Computed values

formula	space group	method	formation energy [eV per atom]
ZrTaRu2	Fm-3m, #225	optB88-vdW	-0.5